Calculated properties

Task: estimate the DFT (PBEsol) result for Sc8AsP3S4 (R-3m).
Answer: density of states within about 0.4 eV of the Fermi level 0.359 states/eV per atom, shear modulus (Hill average) 68.61 GPa, Young's modulus (Hill average) 168.4 GPa, elastic constant C11 190.4 GPa, elastic constant C12 51.88 GPa and elastic constant C13 68.78 GPa

Q: What does SG4 give for MoCoB₂ (Pnma)?
A: The density of states within about 0.4 eV of the Fermi level is 0.516 states/eV per atom.

Task: estimate the r2SCAN+rVV10 result for NiSe₂ (Pa-3).
Answer: density of states within about 0.4 eV of the Fermi level 0.642 states/eV per atom

Task: estimate the r2SCAN-L result for TaZr₂Ru₄Ge₂Si₂ (Immm).
Answer: density of states within about 0.4 eV of the Fermi level 0.554 states/eV per atom